DFT results

HSE06 run on tetragonal TiW2CrN2 (P4mm) finished: density of states within about 0.2 eV of the Fermi level = 0.218 states/eV per atom
LDA run on hexagonal Rb3OI (P6_3/mmc), neutral missing O atom (VO), calculated in a cell of 30 atoms (remark: doubtful) finished: net spin moment of the cell = 0.000 μB
r²SCAN+D3(BJ)-ATM run on orthorhombic ScZnSn (Pnma), (0 1 0) slab, 8.6 Å thick finished: surface energy = 1.24 J/m2
r²SCAN-L run on monoclinic Ca2Au2Al (C2/c) finished: theoretical band gap = 0.00 eV
r²SCAN+rVV10 run on trigonal SrNiTeO6 (P312), neutral missing O atom (VO), pure-element reservoirs, 27-atom supercell finished: formation energy = 2.46 eV
HSE06 run on tetragonal TiCoSi (P4/nmm), neutral Ti antisite on the Si site (TiSi), calculated in a cell of 24 atoms finished: density of states within about 0.4 eV of the Fermi level = 0.508 states/eV per atom
r²SCAN+rVV10 run on Mo2VSe2Te4 (P3m1), neutral Se-on-Te antisite (site 1 of 4), 36-atom cell, from the pure elements finished: formation energy = -0.67 eV
PBEsol run on Lu2Ni2In, film with its surfaces parallel to the (100) planes, ≈7-Å-thick layer finished: work function = 3.37 eV